According to r²SCAN, a Si vacancy in alpha-quartz silica (charge 0) (remark: such values missed their lab check) has a ΔEB(O 1s) w.r.t. perfect bulk (initial-state approx., 1 atom, 4.4 Å from defect center) of 0.33 eV. At the r²SCAN level, a native O interstitial complexed with substitutional Sn on the Hf site in monoclinic hafnium oxide in P21/c, #14 (charge -2) (remark: such values missed their lab check) shows a ΔEB(O 1s) w.r.t. perfect bulk (initial-state approx., 1 atom, 3.1 Å from defect center) of -0.45 eV, a ΔEB(O 1s) w.r.t. perfect bulk (initial-state approx., 1 atom, 3.2 Å from defect center) of -0.56 eV, a ΔEB(O 1s) w.r.t. perfect bulk (initial-state approx., 1 atom, 3.3 Å from defect center) of -0.42 eV, a ΔEB(O 1s) w.r.t. perfect bulk (initial-state approx., 1 atom, 3.4 Å from defect center) of -0.03 eV, a ΔEB(O 1s) w.r.t. perfect bulk (initial-state approx., 1 atom, 3.6 Å from defect center) of -0.56 eV and an oxygen 1s initial-state core-level shift (CLS) in binding energy with respect to the pristine crystal, for the one atom with the lower value among 2 inequivalent types 3.7 Å from the center of the defect of -0.65 eV. At the r²SCAN level, a vacancy of Al in α-Al2O3 in R-3c (charge -3) (remark: such values missed their lab check) shows an O 1s binding-energy shift from the defect-free crystal in the initial-state approximation (average of 6 atoms 1.9 Å from the defect center) of -1.19 eV and an O 1s binding-energy shift from the defect-free crystal in the initial-state approximation (average of 6 atoms 3.7 Å from the defect center) of -2.20 eV.